Simulation summary

Crystal, Case, Method, Remark, Result
the reaction Ru(tmm)(CO)3* → Ru(CH2C(CH)CH2)(CO)3* + H* on Ru(0001) precovered with 3.8 NH per nm², "1.59 nm² cell, tmm: trimethylenemethane", harmonic transition-state theory on rev-vdW-DF2, "this method missed its lab check on clean surfaces' barriers; an adsorbed state may be short-lived; may be too fast, as any rise to the separated fragments isn't counted", decadic logarithm of the forward rate coefficient in s⁻¹ at 200 °C 10.1; decadic logarithm of the forward rate coefficient in s⁻¹ at 300 °C 10.5; decadic logarithm of the forward rate coefficient in s⁻¹ at 400 °C 10.9
the reaction HCHO* → HCO* + H* on Mo(321), -, harmonic transition-state theory on rev-vdW-DF2, this method missed its lab check on barriers, "decadic logarithm of the forward rate coefficient in s⁻¹ at 200 °C 9.1; decadic logarithm of the forward rate coefficient in s⁻¹ at 300 °C 9.8; decadic logarithm of the forward rate coefficient in s⁻¹ at 400 °C 10.4; log10 of the reverse rate coefficient in s⁻¹ per surface site at 300 °C, for unit coverages of the reacting species 5.3; log10 of the reactive uptake coefficient per gas-surface collision at T = 300 °C 0.0"
surface reaction SiH3OC(CH3)(CHC(CH3)(O))_ads → acac_ads + SiH3_ads on Ir(111), acac: acetylacetonate, harmonic transition-state theory on RPBE//rev-vdW-DF2, "a lower, chelated state may have been missed; the path may rise further; the barrier may be far too high, as the path may not begin at the reactant's lowest pose; it probably has a faster way to split; only an estimate, as no saddle converged; further bonds break past the saddle; the reactant is unbound in this method, so this means little", decadic logarithm of the forward rate coefficient in s⁻¹ at 200 °C 13.0; decadic logarithm of the forward rate coefficient in s⁻¹ at 300 °C 13.1; decadic logarithm of the forward rate coefficient in s⁻¹ at 400 °C 13.1
CH3CHCHC(CH3)O(ads) → CH3CCHC(CH3)O(ads) + H(ads) on NiAl(110) with mixed Al/Ni termination, -, harmonic transition-state theory on RPBE//rev-vdW-DF2, "the reactant is unbound in this method, so this means little", decadic logarithm of the forward rate coefficient in s⁻¹ at 200 °C 5.7; decadic logarithm of the forward rate coefficient in s⁻¹ at 300 °C 7.1; decadic logarithm of the forward rate coefficient in s⁻¹ at 400 °C 8.1
surface step CHCHC* + O* → CCHC* + OH* on the (111) face of rhodium, -, harmonic transition-state theory on RPBE//rev-vdW-DF2, -, "log10 of the forward rate constant in s⁻¹ at 200 °C, per site at unit coverages -1.9; log10 of the forward rate constant in s⁻¹ at 300 °C, per site at unit coverages 0.8; log10 of the forward rate constant in s⁻¹ at 400 °C, per site at unit coverages 2.7; log10 of the reverse rate coefficient in s⁻¹ per surface site at 300 °C, for unit coverages of the reacting species 5.3"
CH2C(O)CHNCH* dissociation to CH2C(O)CHNC* + H* at the (111) surface of copper, -, harmonic transition-state theory on r2SCAN+rVV10//rev-vdW-DF2, the same calculation in rev-vdW-DF2 missed its lab check on barriers, "decadic logarithm of the forward rate coefficient in s⁻¹ at 200 °C 5.6; decadic logarithm of the forward rate coefficient in s⁻¹ at 300 °C 6.9; decadic logarithm of the forward rate coefficient in s⁻¹ at 400 °C 7.8; log10 of the reverse rate coefficient in s⁻¹ per surface site at 300 °C, for unit coverages of the reacting species 5.3"
the reaction Mo(OH)* → Mo* + OH* on Mo/Si-terminated tetragonal MoSi2(110), -, harmonic transition-state theory on RPBE//rev-vdW-DF2, -, "decadic logarithm of the forward rate coefficient in s⁻¹ at 200 °C -0.7; decadic logarithm of the forward rate coefficient in s⁻¹ at 300 °C 1.5; decadic logarithm of the forward rate coefficient in s⁻¹ at 400 °C 3.0; log10 of the reverse rate coefficient in s⁻¹ per surface site at 300 °C, for unit coverages of the reacting species 10.6"